Calculated properties

Formula; Space group; System; Theory; Result
CaO (calcium oxide); -; +3.6% biaxial strain in the (001) plane; DFT (PBE); "mh* (harmonic average over directions) 0.883 mₑ; strain energy 21.79 meV/atom; mean in-plane stress σ∥ (positive = tensile) 6.371 GPa"
PtHfSi; #216; -1.2% biaxial strain in the (001) plane; DFT-LDA; mh* (harmonic average over directions) 0.438 mₑ
SnCN2; #166; -; DFT (PBEsol); mh* (harmonic average over directions) 0.330 mₑ
GaYN2; #115; -; r2SCAN meta-GGA; mh* (harmonic average over directions) 1.420 mₑ